| formula | symmetry | system | theory | formation energy [eV per atom] |
|---|---|---|---|---|
| Ba4Pd3Si5 | P-6m2 | - | r²SCAN | -0.66 |
| BaCoRuSb2 | I-4m2 | - | PBEsol | -0.38 |
| Cs2PdSe2 | Ibam | - | r2SCAN+rVV10 | -0.86 |
| LaThBeSi3 | C2221 | - | r2SCAN+rVV10 | -0.70 |
| Cs2ZnSiTe4 | Imm2 | - | r2SCAN+rVV10 | -0.76 |
| PdPtP4 | P2_1/c | - | HSE06 | -0.66 |
| Cu3Ge4Te2I7 | P3m1 | - | HSE06+D3 | -0.21 |
| Sr3PbS4 | Pm-3m | - | HSE06 | -1.90 |
| Li4AlH3O2 | P-3m1 | - | r2SCAN+D4 | -1.46 |
| Ca2TaWN4 | P-6m2 | - | r²SCAN | -1.23 |
| ThP2 | Pnma | - | r²SCAN | -1.24 |
| Ag3GeS3Cl | Cmc2_1 | - | r²SCAN | -0.36 |
| CuHf2Te6 | Pm | - | r2SCAN+rVV10 | -0.62 |
| ThPt2Ge2 | P4/nmm | - | r²SCAN | -0.99 |
| Sr2BiInO6 | R-3 | - | rev-vdW-DF2 | -2.07 |
| antiperovskite Ca3SbN | - | - | r²SCAN | -1.30 |
| K3MoH9 | P6_3/mmc | - | r2SCAN+rVV10 | -0.32 |
| ScCrC2 | P63/mmc | - | LDA | -0.48 |
| LiPdGa | F-43m | - | r²SCAN | -0.38 |
| 2H-WSeS | - | - | r²SCAN | -0.75 |
| Li2PdPt | P-6m2 | - | r2SCAN+rVV10 | -0.48 |
| NiF | Cmmm | - | r2SCAN+U | -1.00 |
| Tm2AlGe3 | Pnma | - | r²SCAN | -0.68 |
| Sr4SiAs4 | I-42m | non-spin-polarized | r2SCAN+rVV10 | -1.19 |